Simulation summary

## baddeleyite-type HfO₂, complex formed by copper in an interstitial position and lutetium on the hafnium site (Cuᵢ–Lu_Hf), q = 0
r2SCAN meta-GGA results
Bader charge of Hf (one atom 3.2 Å from the defect's centre): 2.61 e
Bader charge of O (one atom 3.2 Å from the defect's centre): -1.34 e
Bader charge of O (one atom 3.3 Å from the defect's centre): -1.35 e
Bader charge of O (one atom 3.4 Å from the defect's centre): -1.36 e
Bader charge of Hf (one atom 3.6 Å from the defect's centre): 2.60 e
Bader charge of O (one atom 3.9 Å from the defect's centre): -1.36 e